DFT results

HSEsol predicts that Tl24Mg3CdCl32 (thallium magnesium cadmium chloride) (Pm-3m, No. 221) has a calculated bandgap of 3.19 eV.

r2SCAN meta-GGA predicts that Y2Zr3Si4 (yttrium zirconium silicide) (P21/c, No. 14) has a calculated bandgap of 0.00 eV.

r2SCAN meta-GGA gives As4CdGa4S (R3m, No. 160) a calculated bandgap of 0.83 eV.

HSE06 hybrid DFT predicts that Cu2GaSSe2 (Cc, No. 9) has a calculated bandgap of 0.00 eV.